[PBEsol on r2SCAN+rVV10 geometries] PbTiO₃ with the perovskite structure, pseudomorphic (001) layer, equibiaxial strain -3%, crystal symmetry P4mm, pseudocubic axis convention a ≤ b (remark: not checked against measurements; functionals give different forms of the perovskite cell): site-averaged aa component of the Pb Born effective charge tensor = 3.73 e, average Born dynamical charge of Pb along b = 3.73 e, mean Born effective charge Z*cc of Pb = 3.43 e, site-averaged aa component of the Ti Born effective charge tensor = 6.02 e, average Born dynamical charge of Ti along b = 6.02 e, mean Born effective charge Z*cc of Ti = 5.09 e